First-principles data

TiSe2 in R-3m was studied in r²SCAN+D3(BJ) (remark: doubtful: the average over energy may be far from the value at the Fermi level itself, and can even change the other way), where its DOS near E_F (about ±0.2 eV) equals 0.214 states/eV per atom. Within LDA, Cu3In4 in C2/m is found to have a DOS near E_F (about ±0.2 eV) of 0.367 states/eV per atom. HfW3C2N2 in R-3m (on the lattice of HfTi3C2N2) was studied in HISS, where its DOS near E_F (about ±0.2 eV) equals 0.406 states/eV per atom. CdHgBeTe3 in I4mm (at 1 GPa) was studied in r2SCAN, where its DOS near E_F (about ±0.2 eV) equals 0.371 states/eV per atom. Within r2SCAN, Ti2Fe2RhNiAl2 in P-4m2 (remark: doubtful) is found to have a DOS near E_F (about ±0.2 eV) of 0.430 states/eV per atom. B2 CoGa (at 15 GPa) was studied in r²SCAN+SOC, where its DOS near E_F (about ±0.2 eV) equals 0.549 states/eV per atom and its ⟨v_F⟩ equals 2.868 10⁵ m/s. Within r2SCAN, BaSrZn2Sn2 in P-3m1 (-0.8% isotropic strain within the (0001) plane) is found to have a DOS near E_F (about ±0.2 eV) of 0.213 states/eV per atom, an E_strained − E_unstrained of 1.459 meV atom⁻¹ and an average in-plane stress (σ_xx + σ_yy)/2 (tensile > 0) of -0.854 GPa. Within r2SCAN, V3Cu in Pm-3m (on the lattice of V3Au) is found to have a DOS near E_F (about ±0.2 eV) of 1.715 states/eV per atom and a ⟨v_F⟩ of 2.107 10⁵ m/s. Within PBEsol, TiGe2 in I4/mmm (in the WGe2 lattice) is found to have a DOS near E_F (about ±0.2 eV) of 0.861 states/eV per atom and a ⟨v_F⟩ of 4.382 10⁵ m/s. Within WC, delta-HfN is found to have a DOS near E_F (about ±0.2 eV) of 0.304 states/eV per atom and a ⟨v_F⟩ of 10.86 10⁵ m/s. Y3Ni in Cmcm was studied in N12, where its DOS near E_F (about ±0.2 eV) equals 1.585 states/eV per atom. Sb in Im-3m (at 1 GPa) was studied in LDA (VWN), where its DOS near E_F (about ±0.2 eV) equals 0.625 states/eV per atom and its ⟨v_F⟩ equals 14.09 10⁵ m/s. MgCu2-type ScAl2 was studied in rSCAN (remark: doubtful), where its DOS near E_F (about ±0.2 eV) equals 0.579 states/eV per atom. Co5Cu2 in Immm was studied in BEEF-vdW, where its DOS near E_F (about ±0.2 eV) equals 1.080 states/eV per atom, its DOS spin polarization near E_F equals -73.10 % and its maximum atom-resolved spin moment equals 1.669 μB. Within HSE12s, Zr2S in P63/mmc (at 5 GPa) is found to have a DOS near E_F (about ±0.2 eV) of 0.317 states/eV per atom. Within r2SCAN, SrNi2Sb2 in I4/mmm is found to have a DOS near E_F (about ±0.2 eV) of 0.478 states/eV per atom. Within PBEsol+SOC, Cs2MoI6 in P-3m1 is found to have a DOS near E_F (about ±0.2 eV) of 0.500 states/eV per atom, a maximum atom-resolved spin moment of 1.691 μB and a maximum magnitude of the site-projected orbital moment of 0.081 μB. ScAuSn in P-62m was studied in PBEsol, where its DOS near E_F (about ±0.2 eV) equals 0.611 states/eV per atom. TaW4Cr4 in I4/mmm was studied in r2SCAN, where its DOS near E_F (about ±0.2 eV) equals 0.494 states/eV per atom, its G_Hill equals 124.1 GPa, its isotropic Young's modulus in the Voigt–Reuss–Hill (VRH) scheme equals 324.6 GPa, its elastic modulus C11 equals 487.0 GPa, its elastic modulus C12 equals 179.5 GPa and its elastic modulus C13 equals 179.8 GPa. Ba2HfTaO6 in P4/mmm was studied in LDA, where its DOS near E_F (about ±0.2 eV) equals 0.218 states/eV per atom. Within rev-vdW-DF2, MoSn2S4Se2 in C2/m (-2% isotropic strain within the (001) plane) is found to have a DOS near E_F (about ±0.2 eV) of 0.415 states/eV per atom, a DOS spin polarization near E_F of 32.52 %, a maximum atom-resolved spin moment of 0.687 μB, an E_strained − E_unstrained of 7.467 meV atom⁻¹ and an average in-plane stress (σ_xx + σ_yy)/2 (tensile > 0) of -2.738 GPa. Within PBEsol+SOC, NpMn2 in Fd-3m (remark: doubtful) is found to have a DOS near E_F (about ±0.2 eV) of 2.199 states/eV per atom, a maximum atom-resolved spin moment of 1.567 μB and a maximum magnitude of the site-projected orbital moment of 0.896 μB. When NpMn2 (cubic Laves phase (MgCu2 type), Fd-3m) is measured, the ordered moment is 0.3 μB (for Np, neutron diffraction or Mössbauer). Within r2SCAN, Co4Au5In in P4/mmm (in the Co4Pt5In lattice) is found to have a DOS near E_F (about ±0.2 eV) of 0.516 states/eV per atom, a DOS spin polarization near E_F of -49.65 % and a maximum atom-resolved spin moment of 1.991 μB. Ru3CoAl4 in Cmmm was studied in SCAN, where its DOS near E_F (about ±0.2 eV) equals 0.630 states/eV per atom. Au4MnSe4 in I-42m (in the Au4MnTe4 lattice) was studied in PBEsol, where its DOS near E_F (about ±0.2 eV) equals 0.488 states/eV per atom, its DOS spin polarization near E_F equals 42.94 % and its maximum atom-resolved spin moment equals 3.803 μB. Within HSE06, AlTe in Fm-3m is found to have a DOS near E_F (about ±0.2 eV) of 0.386 states/eV per atom and a ⟨v_F⟩ of 11.20 10⁵ m/s. TiWV2C4 in C2/m was studied in LDA, where its DOS near E_F (about ±0.2 eV) equals 0.458 states/eV per atom. Within mBEEF, TiCo4Al3 in P4/mmm is found to have a DOS near E_F (about ±0.2 eV) of 0.621 states/eV per atom. rock-salt GaTe in Fm-3m (at 2 GPa) was studied in WC, where its DOS near E_F (about ±0.2 eV) equals 0.387 states/eV per atom and its ⟨v_F⟩ equals 11.76 10⁵ m/s. LaFeCuAl5 in Imm2 (+2.25% shear strain between [001] and [010]) was studied in r2SCAN, where its DOS near E_F (about ±0.2 eV) equals 0.474 states/eV per atom, its E_strained − E_unstrained equals 1.496 meV atom⁻¹ and its τ equals 1.224 GPa. Mo2IrO6 in P-3m1 was studied in PBEsol (remark: not the ground state), where its DOS near E_F (about ±0.2 eV) equals 0.336 states/eV per atom, its DOS spin polarization near E_F equals -46.74 % and its maximum atom-resolved spin moment equals 1.289 μB. Within PBEsol, LiInPb2O6 in P-31m is found to have a DOS near E_F (about ±0.2 eV) of 0.621 states/eV per atom.